DFT results

[DFT (r2SCAN)] AgCo2Sc5 (Fmmm), Pd_Ag, 1/4 substitution: energy of substitution = -1.3 eV
[DFT (r2SCAN)] Al3Mg2B10 (P6/mmm), P_B (site 2 of 3), doped with 10% phosphorus: cell parameter a = 3.043 angstrom, unit-cell edge length c = 18.03 angstrom, avg. dopant–NN distance (3 neighbors) = 1.894 angstrom, per-atom volume change ΔV/V0 = 9.620 %
[r2SCAN+D3(BJ)] Sn3Zr2Se10 (C2/m), Zr_i×, 30-atom supercell, elemental reference states: formation enthalpy = -2.7 eV
[DFT (r2SCAN)] Co3Ti2Si (P63/mmc), (10-10) face, 4.1 Å thin film: specific surface energy = 2.9 J m-2
[v2-sregTM] ZrNbGa (I4/mmm): mean density of states in a window of roughly ±0.2 eV centred on EF = 0.838 states/eV per atom
[DFT (PBEsol)] PtCuSb (Cmce) (remark: without LO-TO splitting): highest Γ-point phonon frequency = 230 cm⁻¹
[DFT (r2SCAN)] In3Sc6Cd2Mg (C2/m): bulk modulus B0 = 71 GPa
[hybrid DFT (HSE06)] Sn2HfSc3C2 (P3m1), (11-20) face, 5.0 Å thin film: calculated energy gap = 0.0 eV
[DFT (r2SCAN)] SnPtMg4 (R-3m): mean density of states in a window of roughly ±0.4 eV centred on EF = 0.387 states/eV per atom
[DFT (PBEsol)] Al2In2As3Sb (P3m1): calculated E_gap (HOMO-LUMO) = 0.105 eV
[LAK] In2MgSe4 (I-4): calculated width of the largest electronic gap close to EF = 2.232 eV, calculated E_gap (HOMO-LUMO) = 2.232 eV
[DFT (r2SCAN)] InAgSe2 (R-3m), Mn_Ag, doped with 25% manganese (remark: doubtful: the moment doesn't fit the electron count, so bands are partly filled on this k-mesh): net spin magnetisation per cell = 4.959 Bohr magnetons, maximum spin magnetic moment on a single atom = 4.574 Bohr magnetons
[r2SCAN+rVV10] SrN (C2/m), (110) face, 9.0 Å thin film: specific surface energy = 1.0 J m-2
[DFT (PBEsol)] PbLiCsSe2 (C2/m), (100) face, 7.6 Å thin film: specific surface energy = 0.1 J m-2
[r2SCAN+D3(BJ)] Cu3Pd (P63/mmc), (10-10) face, 9.0 Å thin film: mean density of states in a window of roughly ±0.2 eV centred on EF = 0.260 states/eV per atom
[WC] AsNbO4 (P21), As_i×, 24 atoms/cell: calculated E_gap (HOMO-LUMO) = 0.578 eV
[DFT (r2SCAN)] Ag4W4Zr3Hf (I4mm): heat of formation = 0.0 eV/atom
[BEEF-vdW] Ga6Hf10N (P-31m), (10-11) face, 8.7 Å thin film: calculated energy gap = 0.0 eV
[DFT (r2SCAN)] Bi2SiO5 (Cmc21), H_O (1-fold site), 1/20 substitution: calculated width of the largest electronic gap close to EF = 3.146 eV, calculated E_gap (HOMO-LUMO) = 0.000 eV
[DFT (PBEsol)] MoNbS2Se2 (P-1), V_Nb×, 24 atoms/cell (remark: doubtful: the average over energy may be far from the value at the Fermi level itself, and can even change the other way): mean density of states in a window of roughly ±0.4 eV centred on EF = 0.442 states/eV per atom
[DFT (r2SCAN)] RhCo4RuMoTa (Amm2): heat of formation = -0.1 eV/atom
[DFT (PBEsol)] ZrAgYS4 (Imma): electron band mass = 0.26 m_0
[r2SCAN+SOC] MoTa3S6Se2 (Imm2), N_S (site 2 of 3), 1/12 substitution (remark: doubtful: it includes the strain energy of another functional's geometry): energy of substitution = 1.2 eV
[DFT (r2SCAN)] RuSrO3 (R-3c), V_O×, 30 atoms/cell: greatest distance moved by any host atom = 0.222 angstrom